Calculated properties

formula & symmetry & functional & Fermi-level spin polarization magnitude [%] \\
\hline
YFeScCrN4 & No. 65 & DFT-r2SCAN & 70 \\